First-principles data

Within DFT-HSE06, a substitutional arsenic impurity next to a lattice vacancy in Ge (at the measured lattice, charge 0, spin 1/2, about Cs symmetry, nucleus: Ge with 4 Ge at 2.45 to 2.46 Å, 4.18 Å from the atom with the most spin) (remark: probably depends on the cell's size; sensitive to the k-mesh; rough, as it's sensitive to the k-mesh; the isotropic part lacks core polarization) is found to have an isotropic ⁷³Ge hyperfine coupling a of -6.46 MHz and an axial ⁷³Ge hyperfine coupling b (A∥ = a + 2b) of -2.07 MHz. Within DFT-HSE06, substitutional aluminum on the germanium site next to substitutional gallium on the germanium site in argutite (GeO2) (charge -1, spin 1/2, about Cs symmetry, nucleus: Ge with 6 O at 1.86 to 1.93 Å, 3.32 Å from the atom with the most spin) (remark: the isotropic part lacks core polarization) is found to have an isotropic ⁷³Ge hyperfine coupling a of 1.33 MHz and an axial ⁷³Ge hyperfine coupling b (A∥ = a + 2b) of -0.06 MHz.